Simulation summary

According to r2SCAN, NiPd$_{5}$P [P4/mmm] has a plasma frequency ω$_{p}$ of 3.34 eV, a root mean square (RMS) electron velocity on the Fermi surface of 4.21 ×10⁵ m/s, a ρ$_{0λ}$ product of 20.3 ×10⁻¹⁶ Ω m², a smallest intraband plasma frequency of 3.33 eV, a maximum plasma energy ħω_p of 3.34 eV and a resistivity scaling figure of merit ρλ for the best axis of 19.9 ×10⁻¹⁶ Ω m².
According to r2SCAN, Ca$_{8}$Ga$_{2}$Sn [C2/m] has an elastic constant C$_{46}$ of -1.1 GPa.